Computed values

a single Hf adatom at an A step (with a square microfacet) of Ir(111) by transition-state theory on PBEsol with r²SCAN+rVV10's prefactor (remark: the same calculation in r2SCAN+rVV10 missed its lab check on barriers) => step-edge diffusion hop rate per path along the lower side of the step at 25 °C 11 s⁻¹, step-edge diffusion hop rate per path along the lower side of the step at 100 °C 2100 s⁻¹, step-edge diffusion hop rate per path along the lower side of the step at 250 °C 830000 s⁻¹, step-edge diffusion hop rate per path along the lower side of the step at 400 °C 2.3e+07 s⁻¹
isolated Mg adatom at a close-packed step edge of V(110) by transition-state theory on r²SCAN+rVV10 with PBEsol's prefactor (remark: this method missed its lab check on barriers; the search for paths was incomplete; a saddle lies slightly off the traced path; only a scale, as the barrier is under 3 kT) => step-edge diffusion hop rate per path along the lower side of the step at 400 °C 1.3e+11 s⁻¹
single chromium adatom at the B-type step edge, with its triangular microfacet, on gold (111) by transition-state theory on r²SCAN+rVV10 (remark: this method missed its lab check on barriers) => step-edge diffusion hop rate per path along the lower side of the step at 25 °C 1.4e+07 s⁻¹, step-edge diffusion hop rate per path along the lower side of the step at 100 °C 1.6e+08 s⁻¹, step-edge diffusion hop rate per path along the lower side of the step at 250 °C 2.5e+09 s⁻¹, step-edge diffusion hop rate per path along the lower side of the step at 400 °C 1.1e+10 s⁻¹
isolated Ag adatom at a close-packed step edge of Al(100) by transition-state theory on r²SCAN+rVV10 (remark: this method missed its lab check on barriers) => step-edge diffusion hop rate per path along the lower side of the step at 25 °C 390000 s⁻¹, step-edge diffusion hop rate per path along the lower side of the step at 100 °C 9.5e+06 s⁻¹, step-edge diffusion hop rate per path along the lower side of the step at 250 °C 3.6e+08 s⁻¹, step-edge diffusion hop rate per path along the lower side of the step at 400 °C 2.7e+09 s⁻¹